DFT results

| Formula | Space group | Case | Method | Remark | Result |
|---|---|---|---|---|---|
| Ta2Cd | Fmmm | - | DFT-HSE06 | doubtful: it includes the strain energy of another functional's geometry | ΔE<sub>f</sub> 0.1 eV/atom |
| CH<sub>4</sub>N<sub>2</sub>Se | #26 | - | G0W0+BSE | - | binding energy E<sub>b</sub> of the lowest-energy direct exciton 1.244 eV; spectral position of the lowest-energy bright exciton 4.904 eV; refractive index n at 589 nm with electron-hole interaction 1.800 |
| NiRhPdGa | #216 | biaxially strained by -2% in the (001) plane | DFT-PBEsol | - | magnetic moment per atom 0.2 μB/atom |
| Pt4Rh2NiAl7 | C2/m | - | PET-OMat-S (machine-learned potential) | - | K<sub>0</sub> 167 GPa |